Ge(111), with one H on each top Ge atom, etch step (*Ge)SiH2(OH) + H(g) → *Ge• + SiH3(OH)(g) (H• breaking the last Si-Ge back bond, from the Si side), 1.25 nm² cell
functional: rev-vdW-DF2//r2SCAN+rVV10
remark: not checked against measurements
energy of adsorption before the reaction step (negative if bound): -0.04 eV
net reaction energy including product desorption, relative to the separated reactants: -1.30 eV
reaction energy from the separated reactants to the adsorbed products, before desorption: -1.52 eV
desorption energy of the product molecule: 0.22 eV

(101) face of α-cristobalite (SiO2) bearing 4.9 single silanols (≡Si–OH) per square nanometre, reaction O-Ti(C5H5)(NMe2)2* + NH3 → O-Ti(C5H5)(NH2)(NMe2)* + HNMe2 (co-reactant's ligand exchange; following O-H* + TiCp(NMe2)3 → O-Ti(C5H5)(NMe2)2* + HNMe2; the grafted Ti is bonded to one O of the surface), lateral cell size 1.63 nm²
functional: HSE06-D3(BJ)//r2SCAN+rVV10
remark: not checked against measurements
energy change on reactant adsorption (adsorbed minus separated): -0.75 eV
energy of the separated products relative to the separated reactants: 0.17 eV
energy of the separated products relative to the separated reactants for the best site identified: -0.11 eV
reaction energy from isolated reactants to adsorbed products (before desorption): -0.03 eV
desorption energy of the gaseous byproduct: 0.20 eV

β-Si3N4(0001) with respective NH2 and NH surface densities of 6.0 and 6.0 nm⁻², reaction N-SiH2(NHtBu)* + H → N-SiH(NHtBu)* + H2 (hydrogen abstraction by a radical; following N-H* + SiH2(NHtBu)2 → N-SiH2(NHtBu)* + tBuNH2; the grafted Si is bonded to one NH of the surface), lateral cell size 1.50 nm²
functional: RPBE//r2SCAN+rVV10
remark: not checked against measurements; no other adsorption site was searched
energy change on reactant adsorption (adsorbed minus separated): 0.11 eV

Si(111) whose top-layer Si atoms each carry one Cl, etch step (*Si)3SiCl + Br(g) → (*Si)2SiBrCl + *Si• (Br• breaking the Si-Si back bond), A = 1.15 nm² per surface cell
functional: r2SCAN+rVV10
remark: not checked against measurements; without the halogen atom's spin-orbit coupling
energy of adsorption before the reaction step (negative if bound): -0.23 eV
energy of the product relative to the separated reactants: 0.34 eV